First-principles data

crystal; symmetry; case; method; remark; result
intermetallic BaSr; P6_3/mmc; -; mBEEF; -; density of states within about 0.4 eV of the Fermi level 1.406 states/eV per atom
CoPtSe4; -; Ga substituting for Co in a sheet, 1 in 6; BLYP; -; density of states within about 0.4 eV of the Fermi level 0.833 states/eV per atom
NpB2; P6/mmm; neutral Np vacancy, 24-atom cell; HISS; -; "density of states within about 0.4 eV of the Fermi level 0.337 states/eV per atom; spin polarisation near the Fermi level 4.48 %; net spin moment of the cell 3.443 μB; largest spin moment on one atom 2.915 μB"
intermetallic Ag2CuSn; P4/mmm; neutral copper vacancy, supercell of 32 atoms; TM; -; density of states within about 0.4 eV of the Fermi level 0.315 states/eV per atom
hafnium zirconium tantalum sulfide Hf2ZrTaS8; P2/m; -; rVV10; -; density of states within about 0.4 eV of the Fermi level 0.303 states/eV per atom
barium arsenide Ba5As2; C2/c; strontium-on-barium substitution (4-fold site), doped with 5% strontium; HSE06 hybrid DFT; -; density of states within about 0.4 eV of the Fermi level 0.700 states/eV per atom
intermetallic Mg5Ag4Cu; P4/mmm; neutral magnesium vacancy (site 3 of 3), supercell of 40 atoms; r2SCAN meta-GGA; -; density of states within about 0.4 eV of the Fermi level 0.281 states/eV per atom
Nb2CuCS2; P3m1; neutral copper on the niobium site (3-fold site), supercell of 24 atoms; TM; -; density of states within about 0.4 eV of the Fermi level 0.329 states/eV per atom
In3GaN2As2; Amm2; neutral indium vacancy (site 1 of 2), supercell of 32 atoms; r2SCAN+SOC; -; density of states within about 0.4 eV of the Fermi level 0.279 states/eV per atom
plutonium hydride PuH3; P-3m1; zirconium-on-plutonium substitution, 1-in-12 replacement; EV93; -; "density of states within about 0.4 eV of the Fermi level 0.710 states/eV per atom; spin polarisation near the Fermi level 6.55 %; net spin moment of the cell 4.569 μB; largest spin moment on one atom 5.016 μB"
cubic V3Si; -; -; vdW-DF-cx; -; density of states within about 0.4 eV of the Fermi level 1.262 states/eV per atom
calcium gallium germanide Ca5GaGe2; I4/mcm; silicon-on-gallium substitution, 1-in-4 replacement; r2SCAN meta-GGA; doubtful: the average over energy may be far from the value at the Fermi level itself, and can even change the other way; density of states within about 0.4 eV of the Fermi level 0.542 states/eV per atom
TaWMo4Al2; R-3m; -; HSE12s; -; density of states within about 0.4 eV of the Fermi level 0.818 states/eV per atom
intermetallic Zn3Al; I4/mmm; -; HISS; -; density of states within about 0.4 eV of the Fermi level 0.277 states/eV per atom
intermetallic VGa2; Fddd; -; mBEEF; -; density of states within about 0.4 eV of the Fermi level 0.675 states/eV per atom
barium gallium silicide BaGa3Si; I4mm; neutral silicon vacancy, supercell of 45 atoms; r2SCAN meta-GGA; -; density of states within about 0.4 eV of the Fermi level 0.278 states/eV per atom
tantalum germanide TaGe2; P3_212; molybdenum-on-tantalum substitution, 1-in-9 replacement; r2SCAN meta-GGA; -; density of states within about 0.4 eV of the Fermi level 0.299 states/eV per atom
Y2AgCu4Ga3; P-4m2; -; HSE06 hybrid DFT; -; density of states within about 0.4 eV of the Fermi level 0.437 states/eV per atom
PtRh3Al4; Im-3m; -; DFT (PBEsol); -; "density of states within about 0.4 eV of the Fermi level 0.464 states/eV per atom; highest zone-centre vibration of the computed cell 329.5 cm⁻¹"
barium rhodium silicide BaRh6Si4; P-6m2; gallium-on-silicon substitution (9-fold site), 1-in-12 replacement; DFT (PBEsol); -; density of states within about 0.4 eV of the Fermi level 0.399 states/eV per atom
Ti4N3; Cmmm; neutral Ti interstitial, 28-atom cell; OFR2; -; density of states within about 0.4 eV of the Fermi level 0.491 states/eV per atom
BaPt2; Fd-3m; Fe substituting for Pt, 1 in 16; HSE06 hybrid DFT; -; "density of states within about 0.4 eV of the Fermi level 0.403 states/eV per atom; spin polarisation near the Fermi level -19.88 %; net spin moment of the cell 2.677 μB; largest spin moment on one atom 3.283 μB"
intermetallic La2RhPtZn4; Amm2; neutral platinum vacancy, supercell of 32 atoms; r2SCAN meta-GGA; -; density of states within about 0.4 eV of the Fermi level 0.454 states/eV per atom
Ni2Au3CuSn6; P-3m1; -; HSE06 hybrid DFT; -; density of states within about 0.4 eV of the Fermi level 0.323 states/eV per atom